- monoclinic HfO2 (P21/c), N on O's site, on the O site with 4 Hf neighbours at a mean 2.20 Å, net spin 1 μB at charge 0 and 0 μB at charge -1, in a metastable form at charge 0: hybrid DFT (HSE06) (remark: one charge is never the lowest (negative U); the host also self-traps holes; from an extrapolated curve; such barriers missed their lab check, and real ones can be far lower) classical capture barrier from the configuration-coordinate curves (hole capture at charge -1) 0.04 eV